Simulation summary

the aqueous conversion of [Co(NO3)(H2O)5]⁺ (octahedral, quartet, ligand bound by 1 O) to [Co(NO3)(H2O)4]⁺ (octahedral, quartet, ligand bound by 2 O), balanced by liquid water; ligand, in any protonation state: nitrate by r2SCAN-D4/SMD//B3LYP-D4 with no outer waters (remark: not checked against measurements) => standard-state Gibbs free energy change (25 °C) 3.6 kJ mol⁻¹
adsorbate-free (111) surface of CoSi2 with Si/Co/Si as its top three atomic layers, C atom (bonded to 2 H, N and C; one of 2 alike) of intact adsorbed HNEt2, coverage = 0.91/nm2 by RPBE ΔSCF on r2SCAN+rVV10 geometries (remark: not checked against measurements) => core-level C 1s binding-energy shift (relative to C bonded to 2 H, N and C in gaseous HNEt2, after adding the adsorbate-free surface's work function) -0.16 eV
amorphous In-Zn oxide (In:Zn = 5:1), O atom (bonded to 2 In and 2 Zn; 3.30 Å from the defect) at an O vacancy holding one H (charge +1; as H on metal; the missing O was bonded to 4 In and 1 Zn; nearest metals Zn at 1.9 Å, In at 2.4 Å, In at 2.6 Å, In at 2.8 Å and In at 2.8 Å) by r2SCAN (remark: such values missed their lab check; a learned potential made the glass) => C_Q(¹⁷O) -2.09 MHz, quadrupole asymmetry parameter η 0.51
asymmetric 61.9° grain boundary (1 -5 5)/(-7 -1 1) (Σ17) in CsCl-type RuAl by LAK + Landauer transport (remark: the same calculation in r2SCAN missed its lab check on pure metals' clean boundaries; a lower structure may exist) => specific resistance (resistance × area) 2.29 fΩ m², mean electron reflection probability for incidence from the (1 -5 5) grain 76.0 %, mean electron reflection probability for incidence from the (-7 -1 1) grain 74.3 %, area-normalised Landauer conductance, G/A 0.3279 ×10¹⁵ S/m²
InAs (F-43m) with Al on 6.25% of the In sites (1.1×10²¹ cm⁻³), periodic array of neutral dopants, at the undoped r2SCAN+rVV10 lattice, no spin-orbit coupling by HSE06 on r2SCAN geometries (remark: this method missed its lab check) => calculated doped-minus-undoped band gap difference using the host-like band edges 0.058 eV
loss of one F ligand from Al(N(CH3)2)F2* to form Al(N(CH3)2)F* + F* on γ-TiAl(110) (Al-terminated) by harmonic transition-state theory on rev-vdW-DF2 (remark: this method missed its lab check on barriers) => log10 of the forward rate coefficient in s⁻¹ at 200 °C 6.3, log10 of the forward rate coefficient in s⁻¹ at 300 °C 7.6, log10 of the forward rate coefficient in s⁻¹ at 400 °C 8.4, log10 of the site-normalized backward rate constant in s⁻¹ at unit coverages, 300 °C 11.3, log10 of the reactive sticking probability at 300 °C 0.0
O-O dimer formed by self-trapped holes (peroxide, defect charge +2) in an amorphous oxide with cation ratio In:Ga:Zn = 5:1:3 by r2SCAN (remark: a learned potential made the glass; not checked against measurements, and a related check on crystals missed) => standard deviation σ of the defect transition level between charge states +2 and 0, over sites at the VB top 0.12 eV, standard deviation over sites at the valence band maximum of the transition level ε(+2/0) relative to the VBM 0.17 eV
gaseous thiophene by ωB97X-D3(BJ) => C–H bond length 1.082 Å, smallest carbon-carbon bond distance 1.362 Å, longest C–C bond distance 1.426 Å, C–S bond length 1.709 Å
dimer-reconstructed Si(100)-(2×1) surface with each dimer atom capped by one Cl, etch step (*Ge)SiCl3 → *GeCl + SiCl2(g) (SiCl2 leaving; once the site has reacted with 2 Cl2; Ge in place of three of the site's Si neighbours), simulation cell with a 1.18 nm² cross-section parallel to the surface by ωB97M-V//r2SCAN+rVV10 (remark: r2SCAN+rVV10 missed its lab check on desorption; includes the strain of a crowded layer) => ΔE to the separated products 1.18 eV
a-Al2O3 with an OH site density of 7.2 sites/nm², reaction O-H* + WF6 → O-WF5* + HF, 1.11 nm² surface unit cell, gas-phase pressure of 10 Pa by transition-state theory on optB88-vdW//r2SCAN+rVV10 (remark: not checked against measurements; one patch of a glass that a learned potential made; other bonds change too; the slab has a lower form) => EA (Arrhenius) for volatile product desorption at 250 °C 0.66 eV, base-10 logarithm of the product desorption rate constant in s⁻¹ at 250 °C 9.5
3C-silicon carbide (F-43m), point defect Au_Si, charge q = 0, 2S = 3 by PBEsol (remark: from a small supercell, whose images affect the defect strongly) => diagonal element of the isotropic on-site force-constant matrix of Au 13.2 eV/Å²
amorphous In-Zn-O with In:Zn = 1:1, O atom (bonded to 2 In and 2 Zn; 3.85 Å from the defect) at interstitial H (charge -1; as H on metal; nearest metals Zn at 1.7 Å, In at 1.8 Å, Zn at 2.5 Å, In at 2.8 Å and Zn at 3.3 Å) by HSE06 on r2SCAN geometries (remark: such values missed their lab check; a learned potential made the glass; usually not the lowest form at this charge) => C_Q(¹⁷O) -2.76 MHz
Nb at the Cu(111)/β-Si3N4(0001) coincidence interface, areal solute density 1/0.50 nm⁻², commensurate 9:1 surface cells, θ = 0°, ε(Si3N4) = -0.3%, -0.3% by RPBE (remark: not checked against measurements; an idealized interface, with no sites tried inside the Si3N4) => segregation energy at the preferred site with respect to the substitutional position in bulk Cu (negative = exothermic) -0.76 eV
quartz (silica) (P3221), point defect Cu_Si, M_tot = 4 μ_B at q = +1, M_tot = 3 μ_B at q = 0 by r2SCAN (remark: the same atoms are lower as another defect; one charge would lose its carrier to a band) => mass-weighted displacement ΔQ between charge states +1 and 0 0.98 amu^½ Å, ΔR_max between charge states +1 and 0 0.06 Å
polar orthorhombic (Pca21) HfO2 with Be on 3.12% of the cation sites and compensating vacancies on 1.56% of the O sites, stress-free, one quasi-random Hf31BeO63 cell, lowest unconstrained path found for polarization reversal in 32 formula units by LDA (remark: not checked against measurements) => switching barrier Eb 40.4 meV per formula unit
HF/Cl/Si0.5Ge0.5(100)-(2×1) with 1 ML Cl, i.e. one Cl per surface dimer atom, molecularly adsorbed at 0.82 per nm² by rev-vdW-DF2//r2SCAN+rVV10 (remark: not checked against measurements; one random arrangement of the alloy) => adsorption energy, defined as E(adsorbate/surface) − E(surface) − E(free adsorbate) -0.32 eV
NiPd2Te2 (Ibam), r2SCAN structure, axes c < a < b by HSE06 => ρλ along the a axis at constant λ 18.6 ×10⁻¹⁶ Ω m², (ρ₀λ)_b, constant mean free path 15.3 ×10⁻¹⁶ Ω m², product of bulk resistivity and electron mean free path for current along c, with constant mean free path 18.5 ×10⁻¹⁶ Ω m², ρλ product (constant mean free path, from the direction-averaged conductivity) 17.3 ×10⁻¹⁶ Ω m²
Ga2O3 with an amorphous structure, H atom (of a hydroxyl; nearest O at 0.967 and 2.70 Å; its O has Ga at 1.96 Å (which has 5 O), Ga at 2.12 Å (4 O)) at interstitial H (charge -1; as a hydroxyl; nearest metals Ga at 2.4 Å, Ga at 2.7 Å, Ga at 3.6 Å, Ga at 3.7 Å and Ga at 3.7 Å) by r2SCAN (remark: such values missed their lab check, which had only other elements; a learned potential made the glass; metals trap two of the electrons, and in HSE06 such forms are almost never as stable as charge +1) => C_Q (e²qQ/h) of ²H 0.307 MHz, quadrupole asymmetry parameter η 0.03
gas-phase encounter complex of MoO2Br2 and HOSiH2OSiH2OH leading to MoO2(OSiH2OSiH2OH)Br and HBr, singlet; second reactant: a molecular model of a pair of neighbouring silanols; surface modeled: silica by r2SCAN-D4//ωB97X-D3(BJ) (remark: not checked against measurements) => ΔH(298 K) relative to separated reactants -57.3 kJ mol⁻¹
amorphous Si3N4 with surface densities of 4.3 NH2 and 4.3 NH per nm², reaction N-H* + SiMe2(NMe2)2 → N-SiMe2(NMe2)* + HNMe2 (SiMe2(NMe2)2 = bis(dimethylamino)dimethylsilane), 1.16 nm² surface unit cell, gas-phase pressure of 10 Pa by transition-state theory on HSE06-D3(BJ)//r2SCAN+rVV10 (remark: r2SCAN+rVV10 missed its lab check on sticking probabilities; its edge-sharing tetrahedra may be unusually reactive; one patch of a glass that a learned potential made; the slab has a lower form) => Arrhenius activation energy at 250 °C, relative to the adsorbed state 1.42 eV, log10 of the first-order rate constant for reaction of the adsorbed species, in s⁻¹, at 250 °C -2.4, decadic logarithm of the reverse reaction rate constant, k in s⁻¹, at 250 °C -5.4, log10 of the reaction probability at 250 °C -13.8
a-InGaZnO4 at a low density of 5.24 g/cm³, In atom (bonded to 6 O at 2.10 to 2.38 Å), non-defective cell, melt-quench realization 5 by LAK on r2SCAN geometries (remark: such values missed their lab check, which had only other elements; a learned potential made the glass; the sign means little, as η is near 1) => ¹¹⁵In C_Q -186 MHz
amorphous InGaZnO_x (In/Ga/Zn molar ratio 1/1/4), Zn atom (neighbours O at 2.00, 2.00, 2.03 and 2.05 Å; H at 1.76 Å; nearest metal Zn at 2.99 Å; 1.76 Å from the defect) at interstitial H (charge 0; as H on metal; nearest metals Zn at 1.8 Å, Zn at 1.9 Å, Zn at 2.9 Å, Zn at 2.9 Å and Ga at 3.2 Å) by LAK on r2SCAN geometries (remark: a learned potential made the glass; the isotropic part lacks core polarization; this form is never the stable one in HSE06) => Fermi contact term a_iso for ⁶⁷Zn -49.4 MHz, ⁶⁷Zn hyperfine principal value (smallest in magnitude) -35.0 MHz, intermediate-magnitude principal component of the zinc-67 hyperfine interaction -48.7 MHz, principal ⁶⁷Zn HFCC (largest in magnitude) -64.4 MHz
hydrolysis of the Ge-Ge bond in Ge(GeH3)3-GeH3 (a cluster model of germanium) in aqueous solution, pure water, 3 explicit water molecules added, direct reaction, no adduct formed by r2SCAN-D4/SMD//B3LYP-D4 (remark: this method missed its lab check; the change with temperature is unreliable; rough, as its top isn't a saddle; ωB97M-V's barriers for Ge and SiGe are far above those from measured etch rates) => log₁₀(k_TST/s⁻¹) per bond (pure H₂O, 80 °C) -15.4, log₁₀(k_TST/s⁻¹) per bond (pure H₂O, 160 °C) -11.5
a single Ru adatom on Ti(0001) under 3% of biaxial tension by transition-state theory on RPBE with PBEsol's prefactor (remark: not checked against measurements) => jump rate per path along the easiest diffusion direction at 25 °C 2.5e+08 s⁻¹, jump rate per path along the easiest diffusion direction at 100 °C 1.6e+09 s⁻¹, jump rate per path along the easiest diffusion direction at 250 °C 1.3e+10 s⁻¹, jump rate per path along the easiest diffusion direction at 400 °C 4.2e+10 s⁻¹